According to ωB97M-V/SMD//B3LYP-D4, Ga(OH)2(H2O)–AsH2 + H2O (aqueous Ga–As cleavage, GaAs cluster model) (3 further explicit waters, in pure water, hydrolysis) (remark: this method missed its lab check; no saddle was found, so a constrained structure stands in for it; includes the metal's uptake of water; the metal may hold too few waters) has a relative free energy of TS2 at 25 °C (Ga-As cleavage, separated reactants taken as zero) of 90.0 kJ mol⁻¹.